Σ51 (117)[1-10] symmetric tilt grain boundary in fcc Cu | DFT (r2SCAN) | shortest Cu-Cu distance 2.38 Å